First-principles data

r2SCAN meta-GGA predicts that SrGa4Sn2 (C2/c) has a mean atomic volume of 23.3 Å^3/atom.
HSE06 hybrid DFT gives GaTeSe2 (P1) a computed band gap of 1.42 eV.
r2SCAN meta-GGA predicts that Rh5Ga4Ge (P4/mmm) has a principal component of the electric field gradient at the germanium site of -5.18 ×10²¹ V/m², an EFG asymmetry parameter η at the Ge site of 0.00, a Ge quadrupolar coupling magnitude of 24.5 MHz and a highest Ge NQR frequency of 4.09 MHz.
r2SCAN + SOC gives Fe4Ge (I4/m) a MAE per unit volume of 1.56 MJ/m³, an E_MCA of 0.15 meV per magnetic atom, a magnetocrystalline anisotropy field μ₀H_A of 2.0 T, a magnetic hardness parameter of 0.71, an upper limit of the energy product of 776 kJ/m³ and a magnetic polarization J (spin only) of 1.97 T.